Calculated properties

bare Ru(0001) versus amorphous Al2O3 with 7.2 OH per nm², initial uptake of trimethylaluminium after the inhibitor bis(dimethylamino)dimethylsilane (100 Pa; a layer with a one-molecule gap in each cell wherever it stays), precursor at 10 Pa; transition-state theory on r2SCAN+rVV10 (no better than guessing on published processes) (remark: this method missed its lab check on sticking probabilities; first steps on ideal surfaces, not a film's selectivity; one patch of a glass that a learned potential made; the slab has a lower form; this approach missed its lab check on selectivity; uptake on Ru(0001) may be too high); log10 of the uptake rate on Ru(0001) over that on Al2O3 (150 °C) 0.0